We ran r2SCAN+rVV10 on monoclinic Ag2CeCaCl8 (P2/m) and found that its Cl 3p-band center vs. VBM (occupied states) is -2.82 eV.

We ran r2SCAN+rVV10 on monoclinic Bi2MnTe4 (manganese bismuth telluride) (C2/m) and found that its Te 5s-band center vs. VBM (occupied states) is -10.83 eV, its Te 5p orbital occupancy per atom is 4.5 and its Te 5p-band center vs. VBM (occupied states) is -2.41 eV.

When rhombohedral Na2KSbBr6 (R3) is calculated with r2SCAN+rVV10, the Br 4p-band center vs. VBM (occupied states) is -1.60 eV.

We ran r2SCAN+rVV10 on CsBiZnSe3 (P21/m) and found that its Zn 3d-band center vs. VBM (occupied states) is -6.35 eV, its Se 4p orbital occupancy per atom is 4.9 and its Se 4p-band center vs. VBM (occupied states) is -1.79 eV.

We ran r2SCAN+rVV10 on K2LaSbTe4 (P2/m) and found that its Sb 5s-band center vs. VBM (occupied states) is -8.20 eV, its Sb 5p orbital occupancy per atom is 2.6, its Te 5s orbital occupancy per atom is 1.8, its Te 5s-band center vs. VBM (occupied states) is -9.98 eV, its Te 5p orbital occupancy per atom is 4.7 and its Te 5p-band center vs. VBM (occupied states) is -1.39 eV.

When monoclinic TlCs6As3 (P21/m) is calculated with r2SCAN+rVV10, the As 4s-band center vs. VBM (occupied states) is -9.05 eV, the As 4p orbital occupancy per atom is 4.4 and the As 4p-band center vs. VBM (occupied states) is -0.71 eV.

When orthorhombic PdY2BaSe4 (Cmcm) is calculated with r2SCAN+rVV10, the Se 4p-band center vs. VBM (occupied states) is -3.43 eV.

We ran r2SCAN on orthorhombic GaNiLa2Se5 (Cmc21) and found that its Ga 4s-band center vs. VBM (occupied states) is -7.68 eV, its Ga 4p orbital occupancy per atom is 1.7, its Se 4p orbital occupancy per atom is 4.6 and its Se 4p-band center vs. VBM (occupied states) is -2.96 eV.

When tetragonal Al2SiTe (I-42d) is calculated with r2SCAN+rVV10, the Te 5p-band center vs. VBM (occupied states) is -3.34 eV.

When trigonal AcLiSbH (P3m1) is calculated with r2SCAN, the Sb 5p-band center vs. VBM (occupied states) is -1.16 eV, the H 1s orbital occupancy per atom is 1.2 and the H 1s-band center vs. VBM (occupied states) is -3.07 eV.

When Ga2SbP (P-4m2) is calculated with r2SCAN+rVV10, the Sb 5p-band center vs. VBM (occupied states) is -2.97 eV, the P 3p orbital occupancy per atom is 3.7 and the P 3p-band center vs. VBM (occupied states) is -3.69 eV.

When orthorhombic SnAgLaSe3 (Pnma) is calculated with r2SCAN+rVV10, the Sn 5s-band center vs. VBM (occupied states) is -5.98 eV, the Sn 5p orbital occupancy per atom is 1.7, the Se 4p orbital occupancy per atom is 4.7 and the Se 4p-band center vs. VBM (occupied states) is -2.64 eV.

When trigonal Ac2SeS2 (P-3m1) is calculated with r2SCAN+rVV10, the S 3p-band center vs. VBM (occupied states) is -1.61 eV.

When monoclinic Cs3GeTe3 (C2/c) is calculated with r2SCAN+rVV10, the Te 5s-band center vs. VBM (occupied states) is -9.78 eV, the Te 5p orbital occupancy per atom is 4.8 and the Te 5p-band center vs. VBM (occupied states) is -1.03 eV.

When tetragonal K2SiTe5 (I4/mcm) is calculated with r2SCAN+rVV10, the Te 5p-band center vs. VBM (occupied states) is -2.43 eV.

We ran r2SCAN on triclinic Sn2Ag14Se9 (P-1) and found that its Se 4p-band center vs. VBM (occupied states) is -2.86 eV.